Calculations on a nanosheet of In₂Sb₂Se₃Te₃ [Cm] (1-layer) with PBE+D3 yield a calculated smallest valence-to-conduction band gap at the same k-point of 0.864 eV.

With DFT (PBEsol), we obtain for the (110) surface of MoGeSi [I4mm] (d_slab = 4.6 Å) a WF of 4.2 eV.

With DFT (PBEsol), we obtain for SnPb₃Se₄ [Pm-3m] an energy of mixing ΔE_mix (reference states: PbSe and SnSe, both in space group Fm-3m) of 5.418 meV/atom.

Calculations on SrCa7 [P-6m2] with r2SCAN meta-GGA yield a formation enthalpy of 0.0 eV/atom.